{"formula": "Ge7Te8", "sg": "Fm-3m", "xc": "r2SCAN meta-GGA", "formation energy per atom [eV per atom]": 0.02}
{"formula": "Rb2Au5In8", "sg": "P-3m1", "xc": "r2SCAN meta-GGA", "formation energy per atom [eV per atom]": -0.29}
{"formula": "Pt2Te3", "sg": "P63/mmc", "xc": "DFT-LDA", "formation energy per atom [eV per atom]": -0.30}
{"formula": "AgAsBa2Te", "sg": "P63/mmc", "xc": "r2SCAN+rVV10", "formation energy per atom [eV per atom]": -1.39}
{"formula": "Hg7Ge5F18", "sg": "P321", "xc": "r2SCAN+D4", "formation energy per atom [eV per atom]": -1.91}
{"formula": "Bi2Ga2Sn", "sg": "I4/mmm", "xc": "r2SCAN+rVV10", "formation energy per atom [eV per atom]": 0.18}
{"formula": "Ba4Ga4KMg4Na3Se16", "sg": "I-4", "xc": "r2SCAN meta-GGA", "formation energy per atom [eV per atom]": -1.47}
{"formula": "AlSbO4", "sg": "Pbcn", "xc": "r2SCAN meta-GGA", "formation energy per atom [eV per atom]": -2.30}
{"formula": "LaNiSn2", "sg": "Cmcm", "xc": "r2SCAN meta-GGA", "formation energy per atom [eV per atom]": -0.70}
{"formula": "trilithium hexafluorogallate", "sg": "P21/c", "xc": "r2SCAN+D4", "formation energy per atom [eV per atom]": -3.10}
{"formula": "Os2Ru2Sn2TaY", "sg": "P-4m2", "xc": "r2SCAN meta-GGA", "formation energy per atom [eV per atom]": -0.29}
{"formula": "As2In3P", "sg": "P3m1", "xc": "r2SCAN+rVV10", "formation energy per atom [eV per atom]": -0.35}
{"formula": "CaGa2AlON3", "sg": "R3m", "xc": "r2SCAN meta-GGA", "formation energy per atom [eV per atom]": -1.46}
{"formula": "thoreaulite (O6SnTa2)", "xc": "r2SCANh", "formation energy per atom [eV per atom]": -2.75}
{"formula": "NTh2", "sg": "R-3m", "xc": "DFT (PBEsol)", "formation energy per atom [eV per atom]": -0.90}
{"formula": "ScBe2B", "sg": "Cmcm", "xc": "r2SCAN meta-GGA", "formation energy per atom [eV per atom]": -0.32}
{"formula": "AlGa3Se3Te", "sg": "P3m1", "xc": "r2SCAN+D4", "formation energy per atom [eV per atom]": -0.63}
{"formula": "BiO6PdSb", "sg": "P312", "xc": "vdW-DF-cx", "formation energy per atom [eV per atom]": -1.12}
{"formula": "CuMoO6Ta", "sg": "P21212", "case": "NSP calculation", "xc": "r2SCAN meta-GGA", "formation energy per atom [eV per atom]": -2.15}
{"formula": "Ca3MgO", "sg": "Pm-3m", "xc": "r2SCAN meta-GGA", "formation energy per atom [eV per atom]": -1.24}
{"formula": "BrHSi", "sg": "P21/m", "xc": "rev-vdW-DF2", "formation energy per atom [eV per atom]": -0.27}
{"formula": "tantalum monophosphide", "sg": "P-6m2", "xc": "r2SCAN meta-GGA", "formation energy per atom [eV per atom]": -1.01}
{"formula": "iridium diboride", "sg": "Pmmn", "xc": "HSE06 hybrid DFT", "formation energy per atom [eV per atom]": -0.16}
{"formula": "Mo", "sg": "Pm-3n", "xc": "r2SCAN meta-GGA", "formation energy per atom [eV per atom]": 0.11}
{"formula": "CSY2", "sg": "P63/mmc", "xc": "HSE06 hybrid DFT", "formation energy per atom [eV per atom]": -1.45}
{"formula": "AgMg2Os", "sg": "Fm-3m", "xc": "r2SCAN meta-GGA", "formation energy per atom [eV per atom]": 0.22}
{"formula": "BaIr2B2", "sg": "Fddd", "xc": "r2SCAN meta-GGA", "formation energy per atom [eV per atom]": -0.61}
{"formula": "AlCdCuTe4Zn", "sg": "I-4", "xc": "r2SCAN meta-GGA", "formation energy per atom [eV per atom]": -0.49}
{"formula": "CaLaNd2Te4", "sg": "P4/mmm", "xc": "r2SCAN meta-GGA", "formation energy per atom [eV per atom]": -1.75}
{"formula": "Ge2Si", "sg": "P-62m", "xc": "HSE06 hybrid DFT", "formation energy per atom [eV per atom]": 0.03}
{"formula": "PbS5Sn2", "sg": "Cmcm", "xc": "r2SCAN+rVV10", "formation energy per atom [eV per atom]": -0.51}
{"formula": "Ge2Mo2N5", "sg": "P63/mmc", "xc": "r2SCAN meta-GGA", "formation energy per atom [eV per atom]": -0.34}